DFT results

Crystal & Symmetry & Case & Functional & Remark & Threshold Xe ion energy for any lasting displacement damage [eV] & Knock-on threshold E$_{th}$ (incident electron energy, any stable defect) [keV] \\
\hline
AlN & P63mc & recoiling Al atom, wurtzite structure, bonded to 4 N, 192-atom cell at 0 K, kicked about 3° off the line of one of its bonds, towards that neighbour, 3° from pointing at a bonded neighbour, 108° from the c axis, on a line that passes 0.1 Å from the N atom 1.9 Å ahead & r2SCAN molecular dynamics & not checked against measurements; from the kinematics of one head-on collision with a free atom & 34.8 & 202 \\
cubic Si & Fd-3m & Si primary knock-on atom (PKA), T = 0 K, 144 atoms, CN = 4 (Si), initial velocity along [-0.17 -0.23 1], 39° off the PKA→bonded neighbor vector, impact parameter b = 1.5 Å to Si 1.8 Å ahead & r2SCAN molecular dynamics & not checked against measurements; may be too low, as the damage wasn't relaxed; from the kinematics of one head-on collision with a free atom & 33.9 & 209 \\
Ge & Fd-3m & recoiling Ge atom, bonded to 4 Ge, 144-atom cell at 0 K, kicked along [-1 -0.48 0.9], 16° from pointing at a bonded neighbour, on a line that passes 0.7 Å from the Ge atom 2.4 Å ahead & r2SCAN molecular dynamics & not checked against measurements; from the kinematics of one head-on collision with a free atom & 13.6 & 316 \\